{"compound": "EuLu₆ZrMo₁₂O₄₈", "space_group": "#1", "method": "r2SCAN", "calculated VBM–CBM gap [eV]": 0.17}
{"compound": "VSbO5", "space_group": "P41212", "method": "r²SCAN+U", "average volume per atom [Å^3/atom]": 15.5}
{"compound": "Sr5O4Te", "space_group": "Cmcm", "method": "r2SCAN", "bulk modulus K [GPa]": 60}
{"compound": "Ca₃C₁₈F₂", "space_group": "#156", "method": "r²SCAN+rVV10", "particle elongation (Gibbs–Wulff construction)": 1, "area fraction of the dominant facet family in the Wulff shape [%]": 63, "area-weighted mean surface energy from the Wulff construction [J m-2]": 1.11}
{"compound": "Y2Os3Ir", "space_group": "R-3m", "system": "(01-12) surface", "method": "r2SCAN", "surface formation energy [J m-2]": 2.29}
{"compound": "NaCa₂SmS₄", "space_group": "#65", "system": "neutral vacancy on the S sublattice (V_S), S-rich", "method": "r2SCAN", "E_form [eV]": 5.23}
{"compound": "Mn₂Ge₃O₈", "space_group": "#212", "method": "HSE06", "maximum magnetic moment on an individual atom [μ_B]": 4.07, "μ0M [T]": 0.00, "energy of the lowest non-ferromagnetic order relative to the ferromagnetic state [meV per magnetic atom]": -29}
{"compound": "Mo₂Tc₂C₃ (0001)", "space_group": "#194", "method": "PBEsol", "work function Φ [eV]": 4.46}
{"compound": "Ir₁₉Al₁₇Si₂₅", "space_group": "#8", "method": "r2SCAN", "average volume per atom [Å^3/atom]": 15.1}
{"compound": "Nb₇Co₆Au₈Sn₇", "space_group": "#38", "method": "r²SCAN+rVV10", "formation energy [eV per atom]": -0.17}
{"compound": "Y₇AlW₈O₃₂", "space_group": "#1", "method": "r²SCAN+U", "elastic shear modulus [GPa]": 72, "Young's modulus (Y) [GPa]": 187}
{"compound": "Ba₃Cu₄", "space_group": "#166", "method": "rev-vdW-DF2", "calculated density [g cm⁻³]": 5.28, "ΔE vs. competing phases [meV atom⁻¹]": -1, "D(EF) [per eV per atom]": 0.56}